First-principles data

- CoCp2 adsorbed on amorphous SiO2 with 4.1 Si-CH3 per nm², adsorbed as the whole molecule, 0.69 per square nanometre: RPBE-D3//r²SCAN+rVV10 (remark: not checked against measurements; one small patch, and a learned potential made the glass) adsorption energy, negative when adsorption is favourable -0.52 eV
- ZnMe2 adsorbed on Si(100)-(2×1), with one H on each dimer atom, adsorbed as the whole molecule, 0.85 per square nanometre: HSE06-D3//r²SCAN+rVV10 (remark: not checked against measurements; at best metastable, as a reacted form is lower in r2SCAN+rVV10) adsorption energy, negative when adsorption is favourable -0.48 eV
- EtSH adsorbed on bare monoclinic HfO2(001), adsorbed as the whole molecule, 0.95 per square nanometre: ωB97M-V//r²SCAN+rVV10 (remark: not checked against measurements; the surface is metastable, as it has a lower form; at best metastable, as a reacted form is lower in r2SCAN+rVV10) adsorption energy, negative when adsorption is favourable -1.23 eV
- MoOCl3 on the (110) surface of molybdenum: r²SCAN+rVV10//rev-vdW-DF2 (remark: the same calculation in rev-vdW-DF2 missed its lab check; some starts fell apart, so it may be short-lived) surface binding energy of the adsorbate, E_b (negative if bound) -5.81 eV, E_f (vs. Mo(s), HCl(g), H2O(g), H2(g)) -6.29 eV
- H2S adsorbate on a bare α-Al2O3(1-102) slab, adsorbed as the whole molecule, 0.82 per square nanometre: rev-vdW-DF2//r²SCAN+rVV10 (remark: not checked against measurements; at best metastable, as a reacted form is lower in r2SCAN+rVV10) adsorption energy, negative when adsorption is favourable -0.76 eV
- SiH(CH3)3* on Si-precovered Ru(0001), 11.8 Si nm⁻², slab cell with a surface area of 1.02 nm²: optB88-vdW//rev-vdW-DF2 (remark: the same calculation in rev-vdW-DF2 missed its lab check on clean surfaces; the surface itself rearranges; the layer rearranges into a lower form than its reference) surface binding energy of the adsorbate, E_b (negative if bound) -0.58 eV
- iPrOH adsorbed on hydroxylated monoclinic ZrO2(-111), with 4.5 bridging OH per nm², adsorbed as the whole molecule, 0.75 per square nanometre: r²SCAN+rVV10 (remark: not checked against measurements; a bond of the surface opens) adsorption energy, negative when adsorption is favourable -1.40 eV